Computed values

compound; space group; case; theory; remark; result
magnesium oxide; -; Pt atom occupying a Mg lattice site (Pt(Mg)), charge 0, spin 1, about Oh symmetry, nucleus: Mg with 6 O at 2.02 to 2.11 Å, 4.25 Å from the atom with the most spin, mean of 6 alike; DD-PBE0 on HSE06 geometries; -; "e²qQ/h for ²⁵Mg -3.37 MHz; spin density integrated over the atom's Voronoi cell 0.008 electrons"
(0001) surface of AlN, three quarters of its topmost aluminum atoms capped by OH and the remainder by H2O, following adsorption of 1.0 HF per square nanometer; -; 1.00 nm² cell; r2SCAN+rVV10; "a rebuilt layer, which a real surface needn't reach; the polar slab has an unscreened field; the starting surface has a lower form"; broken backbonds per supercell 3
silicon dangling bond with two O back-bonds and one Si back-bond near the SiO2/Si(001) interface (model no. 2); -; 0.9 Å into the amorphous SiO2 from interface 1, total charge 0, reaction: Si-F + H2O → Si-OH + HF; r2SCAN + harmonic transition-state theory; "one path at one site in one model; the products have a lower arrangement; only H's modes are counted, with one too many at the saddle; no tunnelling; not checked against measurements"; "ratio of reverse rate constants for H and D, k_r(H)/k_r(D), at 125 °C 1.1; ratio of reverse rate constants for H and D, k_r(H)/k_r(D), at 400 °C 1.1"
amorphous gallium-zinc oxide (5:1 Ga:Zn); -; "O atom (bonded to 3 Ga; 3.03 Å from the defect) at interstitial H (charge -1; as H on metal; nearest metals Ga at 1.6 Å, Ga at 2.3 Å, Ga at 2.6 Å, Ga at 3.0 Å and Ga at 3.2 Å)"; LAK on r2SCAN geometries; "such values missed their lab check; a learned potential made the glass; usually not the lowest form at this charge"; NQCC C_Q for ¹⁷O 5.38 MHz
amorphous In-Ga-Zn oxide (In:Ga:Zn = 2:1:3); -; "Zn atom (bonded to 4 O; 2.43 Å from the defect) at interstitial H (charge +1; as a hydroxyl; nearest metals Zn at 2.4 Å, In at 2.5 Å, Zn at 2.7 Å, In at 2.7 Å and Ga at 3.0 Å)"; HSE06 on r2SCAN geometries; "such values missed their lab check; a learned potential made the glass; includes a lasting rearrangement of the glass"; ⁶⁷Zn quadrupolar coupling constant C_Q 23.3 MHz
amorphous In-Ga-Zn oxide (In:Ga:Zn = 2:3:1); -; "O atom (bonded to 2 In and 2 Ga; to 1 In and 2 Ga without the defect; 3.32 Å from the defect) at interstitial H (charge -1; as a hydroxyl; nearest metals Zn at 2.3 Å, Zn at 2.4 Å, In at 2.6 Å, Ga at 2.6 Å and Ga at 2.7 Å)"; HSE06 on r2SCAN geometries; "such values missed their lab check; a learned potential made the glass; metals trap two of the electrons, and in HSE06 such forms are almost never as stable as charge +1; includes a lasting rearrangement of the glass"; NQCC C_Q for ¹⁷O -1.11 MHz
amorphous Ga2O3; -; "Ga atom (neighbours O at 1.83, 1.88, 1.89 and 1.89 Å; H at 2.19 Å; nearest metal Ga at 2.82 Å; 2.07 Å from the defect) at an O vacancy holding one H (charge 0; as H on metal; the missing O was bonded to 3 Ga; nearest metals Ga at 1.9 Å, Ga at 2.1 Å, Ga at 2.1 Å, Ga at 3.1 Å and Ga at 3.6 Å)"; HSE06 on r2SCAN geometries; "a learned potential made the glass; this form is never the stable one in HSE06"; "local s spin magnetization inside the PAW sphere 0.014 electrons; p-orbital spin population in the atom's PAW sphere 0.009 electrons; local d spin magnetization in the PAW sphere 0.001 electrons"
gaseous GaMe2(SiMe3); -; name: dimethyl(trimethylsilyl)gallium; CCSD(T)//ωB97X-D3(BJ); not checked against measurements; "IP_vert 8.37 eV; adiabatic ionization energy 7.53 eV; EA_adiab 0.26 eV; vertical detachment energy of the anion 0.91 eV"
baddeleyite-type hafnia; -; Nb atom occupying a Hf lattice site neighboring an O self-interstitial (Nb(Hf)–O(i)), charge -2, spin 1/2, about C1 symmetry, nucleus: Hf with 7 O at 2.04 to 2.24 Å, 4.14 Å from the atom with the most spin; HSE06 hybrid DFT; -; "spin density integrated over the atom's Voronoi cell 0.002 electrons; d-projected spin magnetization within the atom's PAW sphere 0.002 electrons"
bare (110)-oriented Mo; -; "band of the symmetric Mo-C stretch of CH2 bonded to C and three Mo (mixed with the skeletal bend at CH2 bonded to C and three Mo; skeletal bend at Mo bonded to C and 10 Mo; one mode per cell) at the reacting site after the step ZnEt2 → ZnEt* + Et*, 1.1 nm² cell"; r2SCAN+rVV10; "such values missed their lab check in r2SCAN+rVV10; the product may have lower forms"; "ω_harm 441 cm-1; harmonic frequency with H replaced by D 409 cm-1"
ruthenium; P6_3/mmc, #194; random distribution of I on the Ru sublattice, 3.1 per 100 lattice sites; DFT (PBEsol); -; "closest I···I contact 3.00 Å; minimum I–Ru nearest-neighbor distance 2.54 Å; closest Ru···Ru contact 2.53 Å"
amorphous GeSe; -; one Ar atom, at one cell's lowest site, centred 2.75 Å from the nearest atom of the undisturbed glass, closest contact Ar to Ge 3.24 Å; r2SCAN+rVV10; "not checked against measurements; a learned potential made the glass"; "gas insertion energy E_ins (w.r.t. the free gas, negative for binding) 0.30 eV; zero-point vibrational energy (ZPVE) correction to the solution energy 0.02 eV"